Simulation summary

formula, symmetry, method, energy above the ground-state hull [meV atom⁻¹]
MgIn8Sn2, C2/m, r2SCAN, 96